DFT results

| formula | symmetry | case | theory | remark | result |
|---|---|---|---|---|---|
| HfFe | P-6m2 | - | DFT (PBE) | - | net magnetization 0.00 μB per atom |
| CoCuGaSb | Pmc2_1, No. 26 | (001) biaxial strain, ε = +2% | DFT (PBEsol) | - | longest Ga bond length in the first coordination shell 2.583 Å; out-of-plane strain normal to (001) -2.404 % |
| ordered Si0.25Ge0.75O2 | C2/m, No. 12 | - | r2SCAN meta-GGA | - | computed band gap 2.51 eV |
| ordered W0.5Mo0.5 | Imma, No. 74 | - | DFT-LDA | - | DOS near E_F (about ±0.2 eV) 0.534 states/eV per atom |
| Ag3AsSe3 | R3c | - | TPSS | - | computed band gap 0.79 eV |
| CuMnO2 | P-1, No. 2 | +1.5% axial strain in the [001] direction | DFT (PBE) | - | net magnetization 0.00 μB per atom |
| AlC2Ta3 | P6_3/mmc, No. 194 | (10-10) biaxial strain, ε = -2.4% | PET-OMat-S (machine-learned potential) | - | strain energy E_s 21.77 meV atom⁻¹; average in-plane stress (σ_xx + σ_yy)/2 (tensile > 0) -11.07 GPa |
| In4ScAlAs5N | P3m1 | - | DFT (PBEsol) | - | lattice parameter a 4.118 Å; unit-cell parameter c 20.33 Å; theoretical density 5.116 g/cc; average distance from each atom to its closest neighbor 2.441 Å |
| Al3B5N8 | Imm2 | at 4.5 GPa | rev-vdW-DF2 | - | electron effective mass m* 0.81 m0 |
| Hf2O6Sn | P-3m1, No. 164 | - | DFT (PBEsol) | - | formation energy -2.92 eV atom⁻¹ |
| AlFeLa2O6 | Fm-3m, No. 225 | P = 2.5 GPa | PBEsol+U | - | net magnetization 0.50 μB per atom |
| Ge6Hf4Ni7 | Im-3m, No. 229 | -0.8% axial strain in the [001] direction | r2SCAN meta-GGA | - | volume per atom 14.1 Å³ per atom |
| Ag7Au2Sn3 | Amm2, No. 38 | [010]–[100] shear strain: +1.2% | r2SCAN meta-GGA | - | average distance from each atom to its closest neighbor 2.910 Å; distance from tin to the closest atom in its first coordination shell 3.040 Å; longest Sn bond length in the first coordination shell 3.125 Å |
| HgS6Zn5 | P3m1, No. 156 | - | Stillinger-Weber (force field) | - | bulk modulus B 78 GPa |
| B2CoFe2Pd | Pma2, No. 28 | - | PET-OMat-S (machine-learned potential) | - | lowest optical phonon frequency at Γ (imaginary shown as negative) -161.4 1/cm |
| BiAgSeTe | R3m | - | RPBE | doubtful: it includes the strain energy of another functional's geometry | formation energy -0.14 eV atom⁻¹ |
| Ba2O6TiZr | I4/mmm, No. 139 | fixed Ba2ZrPbO6 cell | DFT (PBEsol) | - | electron effective mass m* 0.67 m0 |
| NbSe2Te2W | P3m1, No. 156 | - | r2SCAN meta-GGA | doubtful: it includes the strain energy of another functional's geometry | formation energy -0.51 eV atom⁻¹ |
| Cd2MgSeTe2 | P3m1, No. 156 | -1.6% axial strain in the [1-100] direction | HSE06@PBE | - | computed band gap 1.56 eV |
| Cr2HfN4Zr | P2/m, No. 10 | - | WC | - | net magnetization 0.51 μB per atom |
| Ge7Sn5 | C2, No. 5 | (010) biaxial strain, ε = -1.5% | HSE06 hybrid DFT | - | computed band gap 0.30 eV |
| simple cubic germanium | Pm-3m, No. 221 | - | DFT (PBEsol) | - | DOS near E_F (about ±0.2 eV) 0.458 states/eV per atom; average Fermi velocity 14.48 10⁵ m/s |
| BGaIn4P6 | Cm, No. 8 | - | DFT (PBEsol) | - | formation energy -0.10 eV atom⁻¹ |
| NiSi4Ti | R-3m, No. 166 | +1% axial strain in the [11-20] direction | MACE-MPA-0 (machine-learned potential) | - | volume per atom 14.8 Å³ per atom |